DFT results

Formula & Method & Remark & Dissociation energy at 0 K [eV] \\
\hline
gas-phase dissociation GaMe2(OSiH3)⁻ → GaMe2 + SiH3O⁻ & ωB97M-V//ωB97X-D3(BJ) & not checked against measurements & 1.96 \\